{"compound": "TiO2", "space_group": "P42/mnm", "system": "rutile-type structure, in tension along [001], other stresses relaxed", "method": "DFT-PBEsol", "remark": "past the first instability in r2SCAN", "true tensile stress (at 1% tensile strain) [GPa]": 3.78, "true tensile stress (at 2.5% tensile strain) [GPa]": 8.95, "true tensile stress (at 5% tensile strain) [GPa]": 16.5, "true tensile stress (at 7.5% tensile strain) [GPa]": 22.8, "true tensile stress (at 10% tensile strain) [GPa]": 28.2, "true tensile stress (at 12.5% tensile strain) [GPa]": 32.7}
{"compound": "supported Mg_5 cluster on bare InP(110)", "system": "most stable configuration found, no reaction with the surface", "method": "rev-vdW-DF2", "remark": "the same calculation in r2SCAN+rVV10 missed its lab check; a larger cell may hold a lower, longer shape; the flat form isn't level", "energy per atom relative to the bulk metal [eV]": -0.03, "binding energy per atom against free atoms (positive if bound) [eV]": 1.40, "energy to split into adsorbed clusters of 3 and 2 atoms [eV]": 0.05}
{"compound": "H2O* → OH* + H* on ethylbenzene-precovered Mo(110) (1.7 molecules/nm²)", "system": "1.75 nm² cell, PhEt: ethylbenzene", "method": "harmonic transition-state theory on optB88-vdW//rev-vdW-DF2", "remark": "the same calculation in rev-vdW-DF2 missed its lab check on clean surfaces' barriers; the search may have missed a lower arrangement of the layer; any barrier to entering the layer is left out", "log10 of the reaction probability per collision from the gas (300 °C, if the layer doesn't block it)": -1.0}
{"compound": "α-cristobalite SiO2(101) with 4.9 single silanols per nm², after adding 2.5 HCl per nm²", "system": "one impact of a neutral 50 eV Ar atom, incident along the normal, on a line that passes 1.64 Å from O 0.3 Å below the top and 1.97 Å from H at the top, slab at 0 K, depths below the host's highest atom, negative above it", "method": "r2SCAN molecular dynamics", "remark": "one trajectory, not a mean", "gain in potential energy (at 0.8 fs) [eV]": -0.01, "gain in potential energy (at 5 fs) [eV]": 0.01, "gain in potential energy (at 9.2 fs) [eV]": 0.05, "gain in potential energy (at 13.4 fs) [eV]": 0.14, "gain in potential energy (at 17.6 fs) [eV]": 0.64, "gain in potential energy (at 21.8 fs) [eV]": 2.44}
{"compound": "the gas-phase dissociative ionization e⁻ + Ni(dmae)2 → Ni(dmae)⁺ + dmae + 2 e⁻", "system": "dmae: 2-dimethylaminoethoxo", "method": "r2SCAN-D4//ωB97X-D3(BJ)", "remark": "not checked against measurements", "thermochemical threshold energy at 0 K [eV]": 10.68}
{"compound": "N on Si's site with added H near the interface of pseudomorphic Si0.75Ge0.25 on Si(001)", "system": "0.3 Å on the silicon side of interface no. 1", "method": "HISS", "remark": "one site in one model; not checked against measurements", "passivation reaction energy (negative if exothermic) exchanging atoms with H2 molecules (Fermi level at mid-gap of Si0.75Ge0.25) [eV]": -0.76}
{"compound": "amorphous In-Ga-Zn-O (In:Ga:Zn = 2:1:3)", "system": "O atom (bonded to 2 In and 2 Zn at 1.96 to 2.25 Å), defect-free, melt-quenched sample 3", "method": "HSE06 on r2SCAN geometries", "remark": "such values missed their lab check; a learned potential made the glass", "quadrupole coupling C_Q of ¹⁷O [MHz]": 2.93}
{"compound": "parallel-stacked CdCl2 (top)/SnSe2 (bottom) bilayer in the AbC AbC configuration", "system": "stacking listed bottom to top, anions in uppercase, layers strained to a common in-plane lattice constant", "method": "rev-vdW-DF2", "remark": "not checked against measurements; sensitive to the choice of valence shells", "interlayer spacing between the facing atomic planes [Å]": 3.066}
{"compound": "MgZnO2 (Pmc2₁) containing 6.6×10²⁰ cm⁻³ Sb dopants on Zn sites (Sb occupancy of 3.12% of the Zn sites)", "system": "ordered alloy, periodic array of neutral dopants, at the undoped r2SCAN lattice, site symmetry m", "method": "DFT-r2SCAN", "remark": "not checked against measurements; another form is close in energy, and other methods may prefer it", "lattice strain along a if the cell were freed [%]": 0.292, "lattice strain along b if the cell were freed [%]": 0.452, "lattice strain along c if the cell were freed [%]": 0.322, "linear lattice strain per dopant density [Å³]": 5.37, "calculated change in the band gap from the dopants' lattice strain alone [eV]": -0.035}
{"compound": "reaction Rh(acac)(cod)* → Rh(cyclo[CCH2CH2CHCHCH2CH2CH])(acac)* + H* on Rh(211) precovered with 11.2 B per nm²", "system": "1.78 nm² cell, acac: acetylacetonate, cod: 1,5-cyclooctadiene", "method": "optB88-vdW//rev-vdW-DF2", "remark": "the same calculation in rev-vdW-DF2 missed its lab check on clean surfaces' barriers; the clean surface was searched harder than the layer; it binds differently on the clean surface", "energy of the transition state less that on the clean surface, both relative to the gas [eV]": 0.83}
{"compound": "ordered In0.25Al0.75As", "space_group": "#215", "system": "F(As), ordered phase of the alloy", "method": "r2SCAN with HSE06 band edges", "remark": "such peaks were too low in GaN", "emission peak if radiative (electron capture at charge +2) [eV]": 0.85}
{"compound": "SiH3SiH2 adsorbed on Co/Si-terminated CoSi(100) precovered with 13.7 Si per nm²", "system": "1.17 nm² cell", "method": "r2SCAN+rVV10//rev-vdW-DF2", "remark": "the same calculation in rev-vdW-DF2 missed its lab check on clean surfaces; the slab's lower magnetic state isn't used", "formation energy (against SiH4(g) and H2(g)) [eV]": -0.86, "change in adsorption energy from the clean surface (positive if weaker) [eV]": 1.94}
{"compound": "amorphous indium zinc oxide with an atomic In:Zn ratio of 1:2", "system": "O atom (bonded to 1 In and 3 Zn; 3.47 Å from the defect) at an O vacancy (charge 0; the missing O was bonded to 1 In and 3 Zn; nearest metals Zn at 1.7 Å, Zn at 1.8 Å, In at 2.2 Å, Zn at 2.7 Å and In at 3.0 Å)", "method": "DFT-r2SCAN", "remark": "not checked against measurements; a learned potential made the glass; it may ionize in a larger cell; includes a lasting rearrangement of the glass; with the core hole its sign may differ", "initial-state O 1s binding-energy shift (relative to its element's mean in the defect-free film) [eV]": 0.32, "initial-state O 1s binding-energy shift (relative to the same atom without the defect) [eV]": -0.34}
{"compound": "the aqueous equilibrium [Sn(NO3)(H2O)3]⁺ ⇌ [Sn(NO3)(OH)(H2O)] + H2O + H⁺", "system": "ligand, in any protonation state: nitrate", "method": "ωB97M-V/SMD//B3LYP-D4 with 12 explicit outer waters", "remark": "this method missed its lab check; the method's mean absolute error on like measurements is 1.6 log units; a species may have a lower form", "pKa at 25 °C": 3.5, "standard Gibbs energy of reaction at 25 °C [kJ/mol]": 19.8}
{"compound": "a single Rh adatom at an A step (with a square microfacet) of Ag(111)", "method": "transition-state theory on r2SCAN+rVV10", "remark": "this method missed its lab check on barriers; the adatom is metastable, as it's lower once it enters or rearranges the surface; the prefactor is assumed, and may be tenfold off", "rate per path of descending the step by exchange (25 °C) [s⁻¹]": 1.8e+10, "rate per path of descending the step by exchange (100 °C) [s⁻¹]": 4.2e+10}
{"compound": "TaN", "space_group": "P-62m", "system": "Cr migration by the interstitial mechanism", "method": "DFT-r2SCAN", "Bader charge of Cr (in the lowest state) [e]": 0.55, "magnetic moment of Cr (in the lowest state) [μB]": 0, "relaxation volume (in the lowest state) [Å³]": 12.2, "shortest Cr-N distance (in the lowest state) [Å]": 2.17, "shortest Cr-Ta distance (in the lowest state) [Å]": 2.23}
{"compound": "the reaction TiI4(g) + 3 SiH3CH3(g) → TiSi2(s) + SiI4(g) + 3 H2(g) + 3 CH4(g)", "method": "r2SCAN+rVV10//rev-vdW-DF2", "remark": "this method missed its lab check, putting depositions too far uphill", "electronic reaction energy [eV]": -0.80, "reaction free energy with each gas at 1 bar (200 °C) [eV]": -2.00, "reaction free energy with each gas at 1 bar (300 °C) [eV]": -2.25, "reaction free energy with each gas at 1 bar (400 °C) [eV]": -2.51}
{"compound": "reaction SiCl4* → SiCl3* + Cl* on Si-terminated PtSi(011) (axes b < a < c) precovered with 10.1 Pt per nm²", "system": "simulation cell of 1.58 nm² in the surface plane", "method": "harmonic transition-state theory on RPBE//rev-vdW-DF2", "remark": "the reactant is unbound in this method, so this means little", "log10 of the forward rate constant in s⁻¹ (200 °C)": 9.2, "log10 of the forward rate constant in s⁻¹ (300 °C)": 9.8, "log10 of the forward rate constant in s⁻¹ (400 °C)": 10.1}
{"compound": "gaseous InCl(NEt2)", "system": "name: chloro(diethylamido)indium", "method": "binary-encounter-Bethe (BEB) theory on G0W0 levels//ωB97X-D3(BJ)", "remark": "this method missed its lab check", "peak total electron-impact ionization cross section [Å²]": 22.5}
{"compound": "reaction Ru(acac)2(CO)2* → Ru(acac)(CO)2* + acac* on Ru(0001)", "system": "acac: acetylacetonate", "method": "harmonic transition-state theory on r2SCAN+rVV10//rev-vdW-DF2", "remark": "the same calculation in rev-vdW-DF2 missed its lab check on barriers; a ligand is bound by another atom than usual; DFT didn't follow the whole path", "log10 of the backward rate constant in s⁻¹ (300 °C, per site at unit coverages)": -7.0}
{"compound": "fifth transition state in the aqueous cleavage of the Si-N bond of Si(CH3)(NH2)2-NHSiH3 (a cluster model of SiCN) by two HF", "system": "3 further explicit waters, etchant at 1 mol/L, its parts already together, associative path; at this point: H transfer", "method": "ωB97M-V/SMD//B3LYP-D4", "Si-N Wiberg bond order (bond to the leaving group)": 0.41, "intrinsic atomic orbital charge on the central Si [e]": 1.73, "intrinsic atomic orbital charge on the leaving N [e]": -0.93}
{"compound": "zinc-blende ZnS", "space_group": "F-43m", "system": "Bi on Zn's site", "method": "DFT-HSE06", "zero phonon line (hole capture at charge 0) [eV]": 2.45, "relaxation energy (hole capture at charge 0) [eV]": 0.66, "mean phonon energy (hole capture at charge 0) [meV]": 23, "lower bound on the Huang Rhys factor (hole capture at charge 0)": 28.3, "classical barrier to nonradiative capture (hole capture at charge 0) [eV]": 1.21, "emission peak if radiative (hole capture at charge 0) [eV]": 1.79}
{"compound": "wurtzite AlN", "space_group": "P63mc", "system": "O on N's site next to interstitial H, net spin 0 μB at charge +2 and 1 μB at charge +1, in a metastable form at charge +2", "method": "DD-r2SCAN", "remark": "one charge is never the lowest (negative U); the pair isn't bound at some charges", "mass-weighted displacement ΔQ between the charge states (+2/+1) [amu^½ Å]": 1.94, "largest displacement of an atom between the charge states (+2/+1) [Å]": 1.02}
{"compound": "protolytic elimination of HI from SiH2I2 + (CH3)2NNH2 to form SiH2INHN(CH3)2 in the gas phase", "method": "transition-state theory with Eckart tunneling on CCSD(T)//ωB97X-D3(BJ)", "remark": "the same calculation in ωB97M-V missed its lab check on rates; its basis overbinds saddles with such heavy atoms, so the barrier is probably too low", "log10 of the rate constant in cm³ molecule⁻¹ s⁻¹ (100 °C, high-pressure limit)": -16.2, "log10 of the rate constant in cm³ molecule⁻¹ s⁻¹ (200 °C, high-pressure limit)": -16.0, "log10 of the rate constant in cm³ molecule⁻¹ s⁻¹ (300 °C, high-pressure limit)": -15.8, "log10 of the rate constant in cm³ molecule⁻¹ s⁻¹ (400 °C, high-pressure limit)": -15.7}